Simulation summary

Formula & Theory & Remark & Upper bound on log10(k∞/s⁻¹) at 200 °C & Upper bound on log10(k∞/s⁻¹) at 300 °C & Upper bound on log10(k∞/s⁻¹) at 400 °C \\
\hline
the gas-phase reaction PH2(tBu) → PH(tBu) + H & a collision-limit estimate on ωB97M(2)//PBE0-D3(BJ) & not checked against measurements & -21.1 & -14.4 & -9.8 \\
gas-phase reaction TaCl2(OiPr)3 → TaCl(OiPr)3 + Cl & a collision-limit estimate on ωB97M(2)//PBE0-D3(BJ) & not checked against measurements & -31.4 & -22.9 & -16.9 \\
gas-phase reaction Te(OH) → Te + OH & a collision-limit estimate on ωB97M(2)//PBE0-D3(BJ) & not checked against measurements; spin-orbit coupling is treated only roughly & -12.6 & -7.7 & -4.2 \\
gas-phase reaction GeH3(SMe) → GeH3 + SMe & a collision-limit estimate on CCSD(T)//PBE0-D3(BJ) & not checked against measurements & -16.0 & -10.1 & -6.0 \\